revPBE run on MoIr in R-3m, (10-10) surface, 6.3 Å film finished: DOS within ~0.2 eV of E_F = 1.053 states/eV per atom